Simulation summary

hcp Ir [P63/mmc] was studied in vdW-DF (remark: doubtful), where its mean Fermi velocity ⟨v_F⟩ equals 4.858 10⁵ m/s.
ZnSiSb2 [P4/mmm] (on the lattice of ZnSiBi2) was studied in PBE+SOC (remark: doubtful), where its mean Fermi velocity ⟨v_F⟩ equals 8.544 10⁵ m/s.
Within r2SCAN+rVV10, InAg [#166] (biaxially strained by +2% in the (0001) plane) (remark: doubtful) is found to have a mean Fermi velocity ⟨v_F⟩ of 12.35 10⁵ m/s.
InSrSi2 [#123] (at a pressure of 0.5 GPa) was studied in revPBE (remark: doubtful), where its mean Fermi velocity ⟨v_F⟩ equals 7.245 10⁵ m/s.
Within PBEsol, alpha-Zr (remark: doubtful) is found to have a mean Fermi velocity ⟨v_F⟩ of 3.083 10⁵ m/s.
Within optB88-vdW, SiGe [P63/mmc] is found to have a mean Fermi velocity ⟨v_F⟩ of 11.69 10⁵ m/s and a relative total energy (Pmm2 phase taken as zero) of 406.1 meV per atom.
Mg2PdZn [P4/mmm] was studied in revPBE (remark: doubtful), where its mean Fermi velocity ⟨v_F⟩ equals 9.790 10⁵ m/s.
Within PBE+D3(BJ), RbLiAu2 [P4/mmm] (remark: doubtful) is found to have a mean Fermi velocity ⟨v_F⟩ of 6.206 10⁵ m/s.
Within PBEsol, FeCoPt [P3m1] is found to have a mean Fermi velocity ⟨v_F⟩ of 2.710 10⁵ m/s.
MoNbN2 [P4/mmm] was studied in BLYP (remark: doubtful), where its mean Fermi velocity ⟨v_F⟩ equals 5.323 10⁵ m/s.
Cu3Au-type Pt3Ti (+1% biaxial strain in (110), no Poisson relaxation) was studied in PBEsol, where its mean Fermi velocity ⟨v_F⟩ equals 2.707 10⁵ m/s and its half-trace of the in-plane stress tensor (compression negative) equals 5.904 GPa.
Within PBE+D3, GaCuO2 [#156] (at a pressure of 2 GPa) is found to have a mean Fermi velocity ⟨v_F⟩ of 1.199 10⁵ m/s, a degree of spin polarisation around E_F of -25.64 % and a largest local spin magnetic moment μ_spin of 0.101 μ_B.
Within PBEsol, AuCu3-type In3Sc [#221] (uniaxial strain ε = -3.6% along [111]) (remark: doubtful) is found to have a mean Fermi velocity ⟨v_F⟩ of 5.685 10⁵ m/s and a strain energy of 8.406 meV per atom.
AlCuCo [#107] (constrained to the CoAgAl lattice) was studied in PBE, where its mean Fermi velocity ⟨v_F⟩ equals 3.310 10⁵ m/s.
Within LDA, TeSe3 [#123] is found to have a mean Fermi velocity ⟨v_F⟩ of 12.83 10⁵ m/s.
fcc In was studied in PBEsol (remark: doubtful), where its mean Fermi velocity ⟨v_F⟩ equals 13.64 10⁵ m/s.
Within r²SCAN, PtAg3 [#221] (biaxially strained by +2.25% in the (001) plane) is found to have a mean Fermi velocity ⟨v_F⟩ of 9.653 10⁵ m/s, a strain energy of 3.884 meV per atom and a half-trace of the in-plane stress tensor (compression negative) of 1.895 GPa.
Within PBEsol, L12 MnNi3 (remark: doubtful) is found to have a mean Fermi velocity ⟨v_F⟩ of 2.402 10⁵ m/s.
Within r²SCAN, K3Ba [#225] (remark: doubtful) is found to have a mean Fermi velocity ⟨v_F⟩ of 5.093 10⁵ m/s.
Within PBEsol, VSnGe2 [#25] (remark: doubtful) is found to have a mean Fermi velocity ⟨v_F⟩ of 2.487 10⁵ m/s.
Within PBE, GaAuO2 [#156] is found to have a mean Fermi velocity ⟨v_F⟩ of 1.289 10⁵ m/s.
Within r²SCAN, Gd2SeP [#166] is found to have a mean Fermi velocity ⟨v_F⟩ of 6.292 10⁵ m/s and a largest local spin magnetic moment μ_spin of 6.810 μ_B.
Within PBEsol, CsCl-type AuLu (biaxially strained by +2% in the (001) plane) is found to have a mean Fermi velocity ⟨v_F⟩ of 7.016 10⁵ m/s and a half-trace of the in-plane stress tensor (compression negative) of 2.231 GPa.
CuPt [#166] (constrained to the PtAg lattice) was studied in PBE, where its mean Fermi velocity ⟨v_F⟩ equals 7.310 10⁵ m/s.
Within PBE+D3, hcp Au [P63/mmc] is found to have a mean Fermi velocity ⟨v_F⟩ of 12.22 10⁵ m/s.
LiBi [P4/mmm] was studied in r²SCAN, where its mean Fermi velocity ⟨v_F⟩ equals 13.84 10⁵ m/s.
Within r²SCAN, L12 LuAl3 [Pm-3m] (+1% biaxial strain in the (001) plane) (remark: doubtful) is found to have a mean Fermi velocity ⟨v_F⟩ of 7.642 10⁵ m/s.
NbN [Fm-3m] was studied in r²SCAN (remark: doubtful), where its mean Fermi velocity ⟨v_F⟩ equals 8.488 10⁵ m/s.
HfN [#194] (biaxially strained by -1% in the (0001) plane) was studied in LDA (remark: doubtful), where its mean Fermi velocity ⟨v_F⟩ equals 5.058 10⁵ m/s.
Within r²SCAN, CrSb [P63/mmc] (on the lattice of CrAs) (remark: doubtful) is found to have a mean Fermi velocity ⟨v_F⟩ of 5.267 10⁵ m/s.
Within LDA, SnGe [R-3m] (remark: doubtful) is found to have a mean Fermi velocity ⟨v_F⟩ of 7.239 10⁵ m/s.
Within revPBE, TiCu [#221] (constrained to the CuZr lattice) is found to have a mean Fermi velocity ⟨v_F⟩ of 2.937 10⁵ m/s and a largest local spin magnetic moment μ_spin of 0.585 μ_B.